Calculated properties

ordered Ga0.5Sc0.5N (C2/m) by PBE => mean Ga-site bond distance (CN = 6) 2.188 Å
ScGaSi2O7 (C2) by PBEsol => mean Ga-site bond distance (CN = 6) 2.004 Å
Ga2GeSiO7 (Cm) by PBEsol => mean Ga-site bond distance (CN = 6) 2.080 Å
HfGa4GeSi2O14 (Cm) by r2SCAN => mean Ga-site bond distance (CN = 6) 2.117 Å
ordered Ga0.5In0.5N (Pm) by PBEsol => mean Ga-site bond distance (CN = 6) 2.187 Å
LuAg2GaO4 (C2/m) by PBE => mean Ga-site bond distance (CN = 6) 2.068 Å
Cu3Ga2AlO6 (C2/m) by PBE => mean Ga-site bond distance (CN = 6) 2.017 Å
ordered Ga0.25Sc0.5Al0.25N (P2/m) by PBE => mean Ga-site bond distance (CN = 6) 2.157 Å